Calculations on MnO(SO4) [Pnma] with r²SCAN+U yield a formation energy from the elements of -1.50 eV/atom.
With PBE, we obtain for RbCrCl3 [C2/c] a formation energy from the elements of -1.42 eV/atom.
Calculations on Ag2SrSnTe4 [I222] with r²SCAN yield a formation energy from the elements of -0.59 eV/atom.
Calculations on Ba2PaPuO6 [Fm-3m] with r²SCAN yield a formation energy from the elements of -3.45 eV/atom.